SrCaMg4O6 (C2); hybrid DFT (HSE06); enthalpy of mixing ΔH_mix from the C2/m end members SrCa5O6 and SrMg5O6: 43.22 meV atom⁻¹
Ca2Mg3O6Sr (C2/m); SCAN (remark: doubtful: it includes the strain energy of another functional's geometry); enthalpy of mixing ΔH_mix from the C2/m end members SrCa5O6 and SrMg5O6: 63.35 meV atom⁻¹